Q: What does r²SCAN give for Pb2SnTiO6 in Pmm2?
A: The E_form is -2.1 eV/atom.

Q: What does vdW-DF2 give for VReS3Te in P3m1 (remark: doubtful: it includes the strain energy of another functional's geometry)?
A: The E_form is -0.4 eV/atom.

Task: estimate the LAK result for Ta3Hf2C5 in I4/mmm (remark: doubtful: it includes the strain energy of another functional's geometry).
Answer: E_form -0.8 eV/atom

Q: What does GGA-PBEsol give for Ta2Se5 in Pmmn?
A: The E_form is -0.4 eV/atom.